Computed values

Task: estimate the HSE06 on r2SCAN geometries result for an In atom (bonded to 6 O; 3.48 Å from the defect) at an O vacancy holding one H (charge +1; as H on metal; the missing O was bonded to 3 In and 1 Ga; nearest metals In at 2.0 Å, In at 2.1 Å, Ga at 2.1 Å, In at 2.7 Å and Ga at 3.7 Å) in amorphous In-Ga mixed oxide with a molar In-to-Ga ratio of 3:1 (remark: such values missed their lab check, which had only other elements; a learned potential made the glass).
Answer: quadrupole coupling C_Q of ¹¹⁵In -158 MHz

Task: estimate the HSE06 on r2SCAN geometries result for an In atom (bonded to 5 O at 2.05 to 2.41 Å) in amorphous In-Ga mixed oxide with a molar In-to-Ga ratio of 2:1 (quenched structure 3, no defects) (remark: such values missed their lab check, which had only other elements; a learned potential made the glass).
Answer: quadrupole coupling C_Q of ¹¹⁵In -358 MHz

Q: What does DFT-r2SCAN give for an In atom (bonded to 6 O at 2.16 to 2.23 Å) in amorphous In-Zn mixed oxide with a molar In-to-Zn ratio of 2:1 (quenched structure 5, no defects) (remark: such values missed their lab check, which had only other elements; a learned potential made the glass)?
A: The quadrupole coupling C_Q of ¹¹⁵In is -130 MHz and the field-gradient asymmetry η is 0.32.

Task: estimate the DFT-r2SCAN result for an In atom (bonded to 5 O; 2.64 Å from the defect) at an O vacancy holding one H (charge -1; as H on metal; the missing O was bonded to 3 In and 1 Ga; nearest metals In at 2.2 Å, In at 2.6 Å, Ga at 2.7 Å, In at 2.8 Å and In at 3.3 Å) in amorphous InGaZnO_x (In/Ga/Zn molar ratio 5/1/6) (remark: such values missed their lab check, which had only other elements; a learned potential made the glass; it may ionize in a larger cell; metals trap two of the electrons, and in HSE06 such forms are almost never as stable as charge +1).
Answer: quadrupole coupling C_Q of ¹¹⁵In -328 MHz and field-gradient asymmetry η 0.78